According to MS-B86bl, a (100)-oriented Cs₂PbF₂Cl₂ surface in I4/mmm (4.9 Å thick) has an ionization potential of 5.49 eV.
According to r2SCAN+D3(BJ), a free-standing 2D crystal of RhPoAt in C2/m (2L) has an ionization potential of 4.53 eV.